First-principles data

rigid-ion Morse (force field) gives Sn2GeSiO8 in Pm a total energy with respect to the P2/m-ordered phase of 10.00 meV/atom.